Computed values

a shorted capacitor of monoclinic (P21/c) Hf0.5Zr0.5O2 (001) between O-ended IrO2(100) electrodes, 8 cation planes thick, ordered alloy, clamped to the polar phase's lattice, twofold axis a along the polar phase's long axis, rutile IrO2 strained to fit the film, abrupt single-domain model by PBEsol with a finer k-mesh on r2SCAN+rVV10 geometries (remark: not checked against measurements; the reference film became distorted at an interface) => energy difference ΔE with respect to the equivalent polar-film capacitor 1 meV per formula unit